Al2NiRu [P4/mmm, no. 123], neutral Al on the Ru site, vs. pure elements, 32 atoms/cell by GGA-PBE → formation enthalpy 1.40 eV
half-Heusler NiMnSb [F-43m], (110) surface, 8.2 Å film by DFT-LDA → magnetization M 1.33 μ_B/atom
ordered CdSe0.5Te0.5 [P3m1, no. 156], As replacing Te, 1/9 substitution by MACE-MPA-0 (machine-learned potential) → substitution energy E_sub 0.89 eV
wurtzite magnesium oxide, (11-20) face, film 6.6 angstroms in thickness by GGA-PBEsol → E_vac − E_CBM 2.63 eV; vs measured: MgO (Fm-3m): electron affinity 1 eV
trinickel tetrasulfide [I4_1/amd, no. 141], neutral Ni vacancy (4-fold site), 28-site supercell, μ_Ni at the Ni-rich limit by r²SCAN → formation enthalpy 1.46 eV
ordered Mg0.8Zn0.2O [C2/m, no. 12], (110) face, film 11.3 angstroms in thickness by GGA-PBE (remark: doubtful: it includes the strain energy of another functional's geometry) → γ_surf 2.35 J/m2
PPbSY [P4/mmm, no. 123] by GGA-PBEsol → bulk modulus B 76 GPa
Ti2AuCu [P4mm], (110) surface, 6.8 Å film by GGA-PBEsol → mean nearest-neighbour distance 2.595 Å, geometric slab thickness excluding atomic radii 4.572 Å, separation of the closest pair of atoms 2.488 Å
Al2PtTa [Pmc2_1, no. 26], (010) face, film 17.0 angstroms in thickness by PET-OMat-S (machine-learned potential) → γ_surf 2.11 J/m2
ordered GeS0.5Se0.5 [P2_1/m, no. 11], two-dimensional structure, 1 layer thick by rev-vdW-DF2 → E_vac − E_CBM 3.49 eV
ordered Sn0.5Si0.5O2 [C222_1, no. 20], (110) face, film 15.3 angstroms in thickness by DFT-LDA → ionization potential 8.78 eV
KLaO6Ti2 [I-42m, no. 121], (100) face, film 10.9 angstroms in thickness by r²SCAN → ionization potential 6.41 eV